DFT results

Compound & Space group & Case & Functional & Bulk modulus [GPa] \\
\hline
tetragonal Ta2Zr2In2AlGa & P4mm & 1 + 1 superlattice & PBEsol & 130 \\